Computed values

compound & case & method & remark & result \\
\hline
intact O2 molecule in the interstitial space of amorphous In–Ga–Zn oxide (In/Ga/Zn = 2/3/1) & at a site beside a void where it rests at charge 0 as a triplet O2 molecule, with O bonded to no metal, and O bonded to no metal, Fermi level at the conduction band minimum, against O2 gas & HISS & a learned potential made the glass; not checked against measurements, and a related check on crystals missed; without dispersion; one site in one model & formation energy at charge 0 1.18 eV; formation energy at charge -2 -1.02 eV \\
α-quartz GeO2 & B_Ge center, charge +1, spin 1, about C1 symmetry, nucleus: O with 1 B at 1.38 Å and 1 Ge at 1.76 Å, 2.38 Å from the atom with the most spin & r2SCAN on HSE06 geometries & a lower, rearranged state exists & nuclear quadrupole coupling constant of ¹⁷O -6.58 MHz; spin density integrated over the atom's Voronoi cell 0.123 electrons \\